| Compound | Space group | Functional | Remark | ω_max(Γ) [cm^-1] |
|---|---|---|---|---|
| KIrS2 | P-3m1 | HISS | without LO-TO splitting | 358 |
| Ba2SrZr3O9 | Cmm2 | SevenNet-l3i5 (machine-learned potential) | without LO-TO splitting | 756 |